Calculated properties

compound & case & functional & remark & result \\
\hline
a-InGaZnO4 model prepared by cooling at 270 K/ps & Ga atom (bonded to 4 O; 3.85 Å from the defect) at an O vacancy (charge +2; the missing O was bonded to 1 In, 1 Ga and 1 Zn; nearest metals Zn at 2.0 Å, In at 2.3 Å, Ga at 2.5 Å, Zn at 3.1 Å and In at 3.3 Å) & LAK on r²SCAN geometries & such values missed their lab check; a learned potential made the glass & quadrupole coupling C_Q of ⁷¹Ga -13.9 MHz \\
amorphous Ga2O3 & Ga atom (bonded to 4 O; 3.91 Å from the defect) at interstitial H (charge -1; as H on metal; nearest metals Ga at 1.5 Å, Ga at 1.9 Å, Ga at 2.9 Å, Ga at 3.2 Å and Ga at 3.3 Å) & LAK on r²SCAN geometries & such values missed their lab check; a learned potential made the glass; usually not the lowest form at this charge; the sign means little, as η is near 1 & quadrupole coupling C_Q of ⁷¹Ga -17.3 MHz \\
a-In–Ga–Zn–O with cation ratio In:Ga:Zn = 3:1:1 & Ga atom (bonded to 5 O; to 4 O without the defect; 3.50 Å from the defect) at interstitial H (charge -1; as a hydroxyl; nearest metals In at 2.7 Å, In at 2.8 Å, In at 2.9 Å, In at 3.0 Å and Zn at 3.1 Å) & r²SCAN & such values missed their lab check; a learned potential made the glass; metals trap two of the electrons, and in HSE06 such forms are almost never as stable as charge +1; includes a lasting rearrangement of the glass & quadrupole coupling C_Q of ⁷¹Ga 20.5 MHz; field-gradient asymmetry η 0.12 \\